Simulation summary

| Compound | Space group | Case | Theory | Remark | Mean density of states in a window of roughly ±0.2 eV centred on EF [states/eV per atom] |
|---|---|---|---|---|---|
| CaAg | Cmcm | (010) facet, t_film = 5.7 Å | LDA | doubtful | 0.627 |